DFT results

TiCoNiSi$_{3}$ in R3m, no. 160 / PET-OMat-S (machine-learned potential) / softest optical mode frequency at q = 0 (negative if unstable): 141.8 cm^-1
MoPtSi in I4mm, no. 107 / PET-OMAD-S (machine-learned potential) / softest optical mode frequency at q = 0 (negative if unstable): 104.4 cm^-1